First-principles data

Task: estimate the r2SCAN+rVV10 on rescaled r2SCAN geometries result for Br trapped at a vacancy of Al in NiAl (Pm-3m) (Br next to 8 Ni and 6 Al) (remark: not checked against measurements; the small cell strains the interstitial, raising its energy; the lone vacancy reconstructs, with one Ni atom moved from its own site to a site of Al).
Answer: binding energy of interstitial Br to the vacancy (positive if they attract, without zero-point energy) 5.67 eV and binding energy of interstitial Br to the vacancy (positive if they attract, with zero-point energy from r2SCAN) 5.70 eV